Compound & Symmetry & Functional & Result \\
\hline
orthorhombic InGa6Al & Amm2 & r²SCAN & L* (CIELAB colour) 96; CIELAB a* 0.00; b* value 0.00; chroma (C*ab) 0.00 \\
orthorhombic NiRhSn2 & Pmc21 & r²SCAN & average net Bader charge per Ni atom -0.36 e; average net Bader charge per Rh atom -0.69 e; average net Bader charge per Sn atom 0.53 e \\